* Ra₂LuCmO₆ in No. 225: r2SCAN minimum Cm–O interatomic distance 2.17 Å, d_NN(Lu–O) 2.19 Å, d_NN(Ra–O) 3.08 Å
* Y₂CuAuSi₂ in No. 187: r2SCAN elastic constant C11 210 GPa, elastic constant C12 74.7 GPa, elastic constant C13 74.2 GPa, elastic constant C33 112 GPa, elastic constant C44 52.5 GPa
* Y₄Ru₂Pd in No. 166: r2SCAN elastic constant C11 128 GPa, elastic constant C12 68.3 GPa, elastic constant C13 76.8 GPa, elastic constant C33 112 GPa, elastic constant C44 48.9 GPa, elastic constant C14 19.1 GPa
* Ag₂Hg₇P₈Br₆ in No. 12: r2SCAN centre of gravity of the occupied Br 4p states with respect to the top of the valence band -2.16 eV
* CoSn(SO4)2 in P-1: r2SCAN+U electric field gradient (EFG) V_zz at sulfur nuclei -0.88 ×10²¹ V/m², electric field gradient asymmetry η at the sulfur nucleus 0.94, modulus of the sulfur nuclear quadrupole coupling e²Qq/h 1.47 MHz, S NQR frequency ν_NQR (highest line) 0.837 MHz
* BaSr₂S₃ in No. 71: r2SCAN+rVV10 shifted to the HSE06 gap direct absorption edge (α = 1 μm⁻¹) 3.53 eV, calculated absorption onset energy minus bandgap 0.25 eV, direct absorption edge (α = 10 μm⁻¹) 3.94 eV, absorption coefficient at 589 nm from direct transitions 0.00 per μm, ideal solar cell efficiency η (thickness L = 0.5 μm, direct absorption) 1.1 %
* Ti₅RhIr₄ in No. 123: r2SCAN 400–700 nm absorption cross section per volume of a sphere in water in the small-particle limit 8.6 μm²/μm³, 700–1350 nm absorption cross section per volume of a sphere in water in the small-particle limit 5.2 μm²/μm³
* Ti₄MnGa₃ in No. 25: r2SCAN logarithmic volume derivative of the magnetic moment 1.82, bulk modulus of elasticity 112 GPa
* CaPTe3 in P21/c: r2SCAN band gap E_g neglecting spin-orbit coupling (r2SCAN) 1.38 eV
* Sr6Te5 in C2/m: r2SCAN+rVV10 shifted to the HSE06 gap long-wavelength refractive index 2.71, electronic contribution to the dielectric constant 7.35, refractive index at 589 nm 2.19, static electronic birefringence 0.017, refractive-index anisotropy at 589 nm 0.493, direct absorption edge (α = 1 μm⁻¹) 0.82 eV
* Cr₂Rh₉Zn in No. 123: r2SCAN mean Bader basin volume V_Bader of Cr 9.5 Å3, mean Bader basin volume V_Bader of Rh 14.8 Å3, mean Bader basin volume V_Bader of Zn 10.4 Å3
* AgMo₆Te₆ in No. 12: r2SCAN+rVV10 G 18.0 GPa, Young's modulus (Y) 46.5 GPa, Poisson's ratio 0.29, crystal density 7.38 g/cm³, bulk modulus of elasticity 29.3 GPa, elastic anisotropy index Aᵁ 7.2
* BaCaMnS3 in Pnma: r2SCAN largest spin magnetic moment in an atom-centered sphere 3.99 μ_B, energy of the lowest competing magnetic order relative to the lowest altermagnetic order -65 meV per magnetic atom
* CaAu₂Zn₉ in No. 141: r2SCAN interband ε_2 at 0.5 eV 102, interband ε_2 at 0.75 eV 69, interband ε_2 at 1 eV 43, interband ε_2 at 1.25 eV 40, interband ε_2 at 1.5 eV 42, interband ε_2 at 2 eV 25
* Au4AlGe in C2/c: r2SCAN PDOS(E_F) of gold 5d orbitals per eV per atom of Au 0.091, PDOS(E_F) of aluminum 3p orbitals per eV per atom of Al 0.31, PDOS(E_F) of germanium 4s orbitals per eV per atom of Ge 0.081, PDOS(E_F) of germanium 4p orbitals per eV per atom of Ge 0.48
* ZnPdF₄ in No. 82: r2SCAN volume per atom 13.3 A^3/atom
* Pb4Ti3TeO13 in R3m: r2SCAN volume per atom 13.2 A^3/atom
* HfGaSi in No. 63: r2SCAN formation enthalpy -0.53 eV atom⁻¹
* MgZn₂Ga in No. 123: r2SCAN PDOS(E_F) of zinc 3d orbitals per eV per atom of Zn 0.009, PDOS(E_F) of gallium 4s orbitals per eV per atom of Ga 0.066, PDOS(E_F) of gallium 4p orbitals per eV per atom of Ga 0.46
* NiS in P42/mnm: r2SCAN unscreened free-electron (Drude) plasma energy 4.14 eV, smallest principal Drude plasma energy ħω_p 3.38 eV, energy of the lowest-lying plasmon 3.71 eV, width Δ(ħω) of the transparency band above the plasmon 0.00 eV, negative of the ratio of the real to the imaginary part of the permittivity at 633 nm 0.95, total solar absorptance of an opaque surface 34 %
* Ce₂CoGe in No. 11: r2SCAN mean Bader basin volume V_Bader of Ce 23.1 Å3, mean Bader basin volume V_Bader of Co 17.8 Å3, mean Bader basin volume V_Bader of Ge 24.8 Å3
* Sr2Ni4GeAs3 in P-4m2: r2SCAN (ρλ)_max (worst transport axis) 21.9 ×10⁻¹⁶ Ω m²
* Sc₄CSeS₂ in No. 10: r2SCAN real part of the relative permittivity at 633 nm 4.2, ε″(633 nm) 4.4
* BaV₇O₉ in No. 123: r2SCAN+U electric field gradient (EFG) V_zz at barium nuclei 1.23 ×10²¹ V/m², electric field gradient asymmetry η at the barium nucleus 0.00, modulus of the barium nuclear quadrupole coupling e²Qq/h 7.01 MHz, Ba NQR frequency ν_NQR (highest line) 3.51 MHz
* CuInS₂ in No. 160: r2SCAN shifted to the HSE06 gap calculated absorption onset energy minus bandgap 0.12 eV, direct absorption edge (α = 10 μm⁻¹) 2.32 eV, absorption coefficient at 589 nm from direct transitions 7.2 per μm, ideal solar cell efficiency η (thickness L = 0.5 μm, direct absorption) 28.7 %
* MgAg₄Ga₂ in No. 70: r2SCAN electric field gradient (EFG) V_zz at magnesium nuclei 0.70 ×10²¹ V/m², electric field gradient asymmetry η at the magnesium nucleus 0.15, modulus of the magnesium nuclear quadrupole coupling e²Qq/h 3.39 MHz, Mg NQR frequency ν_NQR (highest line) 1.01 MHz, electric field gradient (EFG) V_zz at silver nuclei 3.92 ×10²¹ V/m², electric field gradient asymmetry η at the silver nucleus 0.79
* BaGdAgS₃ in No. 63: r2SCAN+rVV10 energy above the ground-state hull 0.0 meV per atom, cohesive energy E_c 5.06 eV atom⁻¹, crystal density 5.68 g/cm³
* CuGa₂Se₄ in No. 121: r2SCAN PDOS(E_F) of copper 3d orbitals per eV per atom of Cu 0.88, PDOS(E_F) of gallium 4s orbitals per eV per atom of Ga 0.008, PDOS(E_F) of gallium 4p orbitals per eV per atom of Ga 0.031, PDOS(E_F) of selenium 4p orbitals per eV per atom of Se 0.73
* pyrochlore Cu₂Hg₂SF₆: r2SCAN logarithmic volume derivative of the magnetic moment 0.04, bulk modulus of elasticity 103 GPa
* trirutile-type Li₂GeF₆: r2SCAN G 35.1 GPa, Young's modulus (Y) 87.8 GPa, Poisson's ratio 0.25, crystal density 3.66 g/cm³, bulk modulus of elasticity 59.0 GPa, elastic anisotropy index Aᵁ 0.34
* ordered Mg₀.₅Hg₀.₂₅Zn₀.₂₅S in No. 121: r2SCAN mean Bader basin volume V_Bader of Mg 6.3 Å3, mean Bader basin volume V_Bader of Hg 25.1 Å3, mean Bader basin volume V_Bader of Zn 13.4 Å3, mean Bader basin volume V_Bader of S 32.4 Å3
* VCrRuGa in No. 216: r2SCAN incompressibility 189 GPa